Computed values

When the (100) facet of monoclinic Cu$_2$Ba$_2$O$_3$ (#12) (film thickness 12.9 Å) is calculated with SG4, the E$_{vac}$ − E$_{VBM}$ is 3.33 eV.
We ran mBEEF on Hg on the Al site (site 2 of 2) in D022 vanadium trialuminide (#139) (1 in every 27 substituted) (remark: doubtful: it includes the strain energy of another functional's geometry) and found that its substitution energy E$_{sub}$ is 1.00 eV.
When the (110) facet of tetragonal TaY$_4$N$_5$ (#79) (film thickness 21.1 Å) is calculated with DFT-HSE06, the electron work function is 2.61 eV.
When a neutral S-on-Se antisite (site 1 of 3) in Pb8Sn2S5Se5 (P-1) (40-atom cell, from the pure elements) is calculated with PET-MAD-S 1.6 (machine-learned potential), the defect formation energy is -0.03 eV.
We ran DFT-r2SCAN on the (110) facet of tetragonal AlWTa$_2$ (#123) (film thickness 9.4 Å) and found that its N(E) within ~0.2 eV of E$_F$ is 0.719 states/eV per atom.
We ran evGW0@r2SCAN on a neutral O vacancy in LaGaOSe2 (Pca21) (40-atom cell) and found that its calculated occupied-unoccupied gap is 1.170 eV.
We ran DFT-HSE06 on the (110) facet of orthorhombic MoYN$_3$ (#26) (film thickness 12.1 Å) and found that its E$_{vac}$ − E$_{CBM}$ is 4.33 eV.
We ran DFT-PBEsol on the (110) facet of tetragonal AuKC$_2$ (#123) (film thickness 9.0 Å) and found that its E$_{surf}$ is 0.15 J/m2.
When neutral Y on the Ca site in rhombohedral Al$_9$Y$_2$Ca (#166) (48-atom supercell, referenced to the pure elements) is calculated with optB88-vdW (remark: doubtful: it includes the strain energy of another functional's geometry), the defect formation energy is -0.21 eV.
We ran vdW-DF3-opt1 on the (100) surface of Ta6Ru5Rh (C2/m) (18.7 Å film) and found that its calculated band-gap energy is 0.00 eV.
When the (100) BaNiO2 surface (#63) (5.6 Å film) is calculated with DFT-HSE06 (remark: doubtful: it includes the strain energy of another functional's geometry), the E$_{surf}$ is 1.06 J/m2.
We ran AM05 on MoWPt2 (C2/m) (remark: doubtful: it includes the strain energy of another functional's geometry) and found that its mixing enthalpy with respect to Pmma MoPt and Pmma WPt is -3.559 meV atom⁻¹.
When the (100) facet of tetragonal Ga$_3$PtSr (#107) (film thickness 8.7 Å) is calculated with DFT-r2SCAN, the electron work function is 3.84 eV.
When the (001) facet of orthorhombic EuH$_2$ (europium(II) hydride) (#62) (film thickness 10.4 Å) is calculated with DFT-HSE06, the E$_{vac}$ − E$_{VBM}$ is 2.65 eV.
We ran EAM (force field) on orthorhombic Al$_3$NiCo$_4$ (#65) and found that its Θ$_D$ (elastic) is 470.3 K.
When Rh substituting for Ta in Ba2BiTaO6 (R-3) (1 in 4) is calculated with PBEsol+SOC, the net spin magnetic moment per cell is 1.91 μ_B, the largest on-site spin moment is 0.983 μ_B and the maximum on-site orbital magnetic moment (absolute value) is 0.149 μ_B.
We ran DFT-PBEsol on a neutral In vacancy (next to 8 Hf and 4 In) in Hf5In3 (Cmmm) (32-atom cell) and found that its N(E) within ~0.4 eV of E$_F$ is 0.821 states/eV per atom.
When a two-dimensional (2D) nanosheet of monoclinic TaNaBr$_6$ (#12) (N = 2 layers) is calculated with HSE06+D3, the calculated band-gap energy is 3.01 eV.
We ran AM05 on Te substituting for S (next to 2 Sn and 1 Ti) in a sheet of TiSn3S2Se6 (12.5% Te) and found that its E$_{vac}$ − E$_{CBM}$ is 5.80 eV.
We ran rMS-RPBEl on the (100) surface of Sc6BiSe3 (P21/m) (10.0 Å film) and found that its N(E) within ~0.2 eV of E$_F$ is 0.748 states/eV per atom.
We ran DFT (LDA) on S substituting for As (site 1 of 2) in Ga4As3Bi (C2) (1 in 18) (remark: doubtful: it includes the strain energy of another functional's geometry) and found that its substitution energy E$_{sub}$ is -0.15 eV.
When monoclinic Al$_5$Cu$_2$RuAgNi (#8) is calculated with DFT-HSE06 (remark: doubtful: the cell and its end members may not have kept one structure), the mixing enthalpy with respect to Cm NiAg$_2$Cu$_2$Al$_5$ and Cm NiRu$_2$Cu$_2$Al$_5$ is -18.25 meV atom⁻¹.
We ran DFT-PBEsol on Cl on the F site (2-fold site) in monoclinic Zn$_2$SiF$_8$ (#12) (1 in every 24 substituted) and found that its substitution energy E$_{sub}$ is 2.45 eV.
We ran DFT-PBEsol on Sr substituting for Y (site 1 of 3) in Y3Sc2InN6 (C2) (1 in 9) and found that its substitution energy E$_{sub}$ is 3.93 eV.